DFT results

According to LAK on r²SCAN geometries, a Ga atom (bonded to 5 O; 3.64 Å from the defect) at an O vacancy (charge +2; the missing O was bonded to 2 In, 1 Ga and 1 Zn; nearest metals In at 2.3 Å, Zn at 2.4 Å, In at 2.4 Å, Ga at 2.7 Å and Zn at 3.2 Å) in amorphous InGaZnO4 quenched at 3 K/ps (remark: such values missed their lab check; a learned potential made the glass; the sign means little, as η is near 1) has a ⁷¹Ga C_Q of -11.2 MHz.